Computed values

With PET-OMat-S (machine-learned potential), we obtain for NbCoCu$_{4}$ (space group F$\bar{4}$3m) a cell volume per atom of 12.6 Å³/atom.
With TPSSh, we obtain for Sn$_{2}$PtS$_{3}$Se$_{3}$ (space group P3m1) (uniaxial [1$\bar{1}$00] strain of +1%, laterally clamped) a calculated band-gap energy of 0.85 eV.